Relaxed structures from a DFT study of Al on Hf's site in HfZrO4 (Pc)

They can include metastable forms and reference structures, such as a clean host or a free molecule. Learned potentials proposed many of the starting structures, and made any amorphous part.

A periodic cell (AlHf23O96Zr24, charge -1), relaxed in HSE06:
144
Lattice="-5.2731 -10.1022 5.0861 -5.25 5.0511 -10.1482 5.2808 -5.0511 -10.1641" pbc="T T T"
Zr -0.117 -1.201 -17.761
O -1.393 -4.881 -16.491
O -1.391 0.181 -16.498
O -0.709 -2.208 -15.974
Hf -2.45 -6.234 -15.226
Hf 0.215 -3.873 -15.229
Hf -2.425 -1.176 -15.229
O -3.817 -5.229 -13.951
O -1.183 -4.859 -13.965
O -3.803 -0.167 -13.982
O -1.167 0.174 -13.964
O 0.734 -2.824 -13.485
O -4.562 -7.932 -13.423
O -1.937 -7.24 -13.437
O -4.555 -2.857 -13.427
O -1.917 -2.174 -13.425
Zr -2.769 -8.921 -12.68
Zr -5.415 -6.247 -12.674
Zr -0.16 -6.214 -12.687
Zr -2.787 -3.858 -12.684
Zr -0.128 -1.19 -12.689
Zr -2.78 1.191 -12.687
Zr 2.486 -3.903 -12.637
O 1.037 -5.04 -11.578
O -4.039 -10.281 -11.404
O -1.407 -9.92 -11.414
O -4.079 -5.222 -11.402
O -1.498 -4.88 -11.406
O -4.04 -0.172 -11.422
O -1.41 0.194 -11.411
O 3.722 -4.994 -11.347
O -3.357 -7.897 -10.893
O -5.977 -7.242 -10.867
O -0.729 -7.231 -10.881
O -3.362 -2.84 -10.88
O 1.905 -2.81 -10.888
O -5.987 -2.196 -10.88
O -0.72 -2.199 -10.902
O -3.348 2.21 -10.884
Hf 0.186 -3.886 -10.166
Hf -2.439 -1.176 -10.157
Hf -2.434 -11.28 -10.132
Hf -5.079 -8.923 -10.146
Hf 0.23 -8.848 -10.127
Hf -2.471 -6.228 -10.144
Hf -5.092 -3.868 -10.139
Hf -5.079 1.18 -10.137
Al 2.987 -6.356 -9.999
O 1.546 -5.299 -9.042
O -3.803 -10.25 -8.879
O -1.166 -9.909 -8.889
O -3.814 -5.216 -8.869
O -6.446 -4.878 -8.87
O -1.171 -4.882 -8.886
O 4.103 -4.937 -8.887
O -3.8 -0.18 -8.888
O -6.43 0.16 -8.87
O -1.168 0.165 -8.88
O 3.359 -7.255 -8.375
O -1.915 -7.232 -8.351
O -1.903 -2.193 -8.359
O -1.917 -12.281 -8.343
O -4.546 -7.899 -8.349
O 0.708 -7.939 -8.3
O -7.183 -7.236 -8.335
O -4.545 -2.864 -8.343
O 0.731 -2.91 -8.341
O -7.177 -2.196 -8.341
O -4.531 2.174 -8.346
Zr 2.5 -3.939 -7.694
Zr -0.153 -11.282 -7.62
Zr -2.773 -8.905 -7.6
Zr 2.507 -8.906 -7.602
Zr -5.414 -6.229 -7.596
Zr -0.129 -6.234 -7.635
Zr -8.059 -3.866 -7.587
Zr -2.772 -3.861 -7.6
Zr -5.405 -1.19 -7.594
Zr -0.128 -1.209 -7.611
Zr -2.765 1.185 -7.611
O 1.236 -5.238 -6.391
O -4.033 -0.176 -6.351
O -4.049 -10.263 -6.331
O 1.214 -10.289 -6.328
O -1.409 -9.922 -6.333
O -9.351 -5.216 -6.317
O -4.042 -5.224 -6.316
O -6.688 -4.873 -6.32
O -1.4 -4.861 -6.337
O -1.399 0.185 -6.326
O -0.735 -12.335 -5.834
O -3.345 -7.892 -5.792
O 1.922 -7.911 -5.79
O -5.981 -7.245 -5.799
O -0.714 -7.237 -5.81
O -8.629 -2.858 -5.789
O 1.92 -2.865 -5.816
O -3.35 -2.84 -5.81
O -5.983 -2.199 -5.789
O -0.711 -2.198 -5.818
O -3.343 2.208 -5.828
Hf 0.14 -13.997 -5.057
Hf -2.449 -11.28 -5.071
Hf -5.082 -8.915 -5.061
Hf 0.178 -8.918 -5.076
Hf -7.712 -6.229 -5.052
Hf -2.444 -6.206 -5.053
Hf 0.196 -3.868 -5.085
Hf -2.445 -1.167 -5.075
Hf -5.072 -3.865 -5.043
O -3.821 -10.286 -3.797
O -1.191 -9.93 -3.801
O -9.074 -5.233 -3.79
O -3.805 -5.2 -3.769
O -6.443 -4.877 -3.793
O -1.175 -4.873 -3.804
O -3.811 -0.17 -3.844
O -1.185 0.184 -3.768
O -1.917 -12.317 -3.293
O -4.555 -7.907 -3.266
O -7.17 -7.236 -3.269
O -1.925 -7.236 -3.272
O -4.561 -2.851 -3.253
O 0.694 -2.861 -3.262
O -1.923 -2.189 -3.302
Zr -2.791 -8.912 -2.524
Zr -5.405 -6.216 -2.5
Zr -0.162 -6.227 -2.535
Zr -2.79 -3.788 -2.453
Zr -0.214 -1.199 -2.465
O -4.057 -10.28 -1.251
O -1.444 -9.925 -1.253
O -4.051 -5.161 -1.223
O -1.424 -4.868 -1.246
O -3.371 -7.884 -0.736
O -5.98 -7.242 -0.714
O -3.326 -2.695 -0.669
O -0.752 -2.205 -0.668
Hf -2.475 -11.295 0.011
Hf -5.092 -8.931 0.028
Hf -2.459 -6.224 0.023
O -3.829 -10.27 1.28
O -3.808 -5.213 1.29
O -4.554 -7.901 1.8
